[r2SCAN meta-GGA] ZnInGaO4 (R3m), interstitial B: boron Bader net charge at a total defect charge of +3 = 2.40 e